DFT results

## Mg1 O1 [Fm-3m, no. 225], gallium at the magnesium position neighboring gallium at the magnesium position, charge -1, spin 1/2, about C2h symmetry, nucleus: Mg with 6 O at 2.01 to 2.12 Å, 4.45 Å from the atom with the most spin, mean of 2 alike
r²SCAN on HSE06 geometries results
remark: this charge is never the stable one
quadrupole coupling eQVzz/h of ²⁵Mg: -5.47 MHz
net spin on the atom (in its Voronoi cell): 0.004 electrons